Calculated properties

Ag8Hg3MnGe4O16 (Imm2, orthorhombic) | r2SCAN | volumetric mass density: 7.28 g/cm3 | E_coh per atom: 3.66 eV per atom | density of states at the Fermi level: 0.06 per eV per atom
LiZrGa2 (P4/mmm, tetragonal) | RPA on RPBE's orbitals, for r²SCAN's lowest face | surface energy in the random phase approximation: 1.50 J m-2
TiP4O12 (Pbcn, orthorhombic) | r2SCAN | ΔH_f: -2.4 eV per atom
Ir3Al2C (P4132), (110) surface | r2SCAN | workfunction: 4.5 eV
Ca2CuIn3(20-1) surface (Cm, monoclinic) | r2SCAN | adsorption energy E_ads of H at the r2SCAN level: -0.21 eV | energy of adsorption of CO (r²SCAN meta-GGA): -0.85 eV | ΔE(H*) − ΔE(CO*) computed with r2SCAN: 0.64 eV
HgIn2O4 (Fd-3m) | r2SCAN | volumetric mass density: 8.22 g/cm3 | energy relative to competing phases: 23 meV per atom | E_coh per atom: 3.79 eV per atom
SrCaPb (Pnma, orthorhombic) | HSE06+D3 | net spin moment: 0.0 μB per atom
Bi4SiSe7 (P-3m1, trigonal), magnesium in an interstitial position | the study of a defect (r²SCAN+rVV10, against HSE06's band edges) | formation energy of the defect with the Fermi level at mid-gap, under growth conditions that favour it: -0.19 eV | interstitial E_f at E_F = E_g/2 (elemental chemical potential): -2.43 eV